Simulation summary

- Ba4Nb3O10 (I4/mmm): DFT (r2SCAN) rms atomic displacement of barium per Cartesian direction at 298 K 0.078 angstrom, rms atomic displacement of niobium per Cartesian direction at 298 K 0.054 angstrom, rms atomic displacement of oxygen per Cartesian direction at 298 K 0.080 angstrom
- Sc2SnTe4 (No. 12): r²SCAN+rVV10 rms atomic displacement of scandium per Cartesian direction at 298 K 0.113 angstrom, rms atomic displacement of tin per Cartesian direction at 298 K 0.135 angstrom, rms atomic displacement of tellurium per Cartesian direction at 298 K 0.107 angstrom
- MnPd2O6 (No. 162): r²SCAN+rVV10 rms atomic displacement of manganese per Cartesian direction at 298 K 0.069 angstrom, rms atomic displacement of palladium per Cartesian direction at 298 K 0.065 angstrom, rms atomic displacement of oxygen per Cartesian direction at 298 K 0.078 angstrom
- HfTaO3N (No. 4): DFT (r2SCAN) rms atomic displacement of hafnium per Cartesian direction at 298 K 0.051 angstrom, rms atomic displacement of tantalum per Cartesian direction at 298 K 0.048 angstrom, rms atomic displacement of oxygen per Cartesian direction at 298 K 0.068 angstrom, rms atomic displacement of nitrogen per Cartesian direction at 298 K 0.061 angstrom
- Sr3P14 (P21/c): DFT (r2SCAN) rms atomic displacement of strontium per Cartesian direction at 298 K 0.146 angstrom, rms atomic displacement of phosphorus per Cartesian direction at 298 K 0.127 angstrom
- Ni2Ge3O8 (No. 12): r²SCAN+U rms atomic displacement of nickel per Cartesian direction at 298 K 0.066 angstrom, rms atomic displacement of germanium per Cartesian direction at 298 K 0.058 angstrom, rms atomic displacement of oxygen per Cartesian direction at 298 K 0.068 angstrom
- B (No. 58): DFT (r2SCAN) rms atomic displacement of boron per Cartesian direction at 298 K 0.058 angstrom
- Cs2Sn3Sb2S10 (No. 14): r²SCAN+rVV10 rms atomic displacement of cesium per Cartesian direction at 298 K 0.166 angstrom, rms atomic displacement of tin per Cartesian direction at 298 K 0.125 angstrom, rms atomic displacement of antimony per Cartesian direction at 298 K 0.133 angstrom, rms atomic displacement of sulfur per Cartesian direction at 298 K 0.137 angstrom
- BaAl4Sb2O12 (No. 87): DFT (r2SCAN) rms atomic displacement of barium per Cartesian direction at 298 K 0.092 angstrom, rms atomic displacement of aluminum per Cartesian direction at 298 K 0.059 angstrom, rms atomic displacement of antimony per Cartesian direction at 298 K 0.051 angstrom, rms atomic displacement of oxygen per Cartesian direction at 298 K 0.067 angstrom
- Na2Mg2RuH8 (No. 55): DFT (r2SCAN) rms atomic displacement of sodium per Cartesian direction at 298 K 0.141 angstrom, rms atomic displacement of magnesium per Cartesian direction at 298 K 0.099 angstrom, rms atomic displacement of ruthenium per Cartesian direction at 298 K 0.079 angstrom, rms atomic displacement of hydrogen per Cartesian direction at 298 K 0.176 angstrom
- La2ZnRhO6 (No. 14): DFT (r2SCAN) rms atomic displacement of lanthanum per Cartesian direction at 298 K 0.076 angstrom, rms atomic displacement of zinc per Cartesian direction at 298 K 0.074 angstrom, rms atomic displacement of rhodium per Cartesian direction at 298 K 0.057 angstrom, rms atomic displacement of oxygen per Cartesian direction at 298 K 0.087 angstrom
- BaRh2Ge4S6 (No. 61): DFT (r2SCAN) rms atomic displacement of barium per Cartesian direction at 298 K 0.103 angstrom, rms atomic displacement of rhodium per Cartesian direction at 298 K 0.060 angstrom, rms atomic displacement of germanium per Cartesian direction at 298 K 0.075 angstrom, rms atomic displacement of sulfur per Cartesian direction at 298 K 0.082 angstrom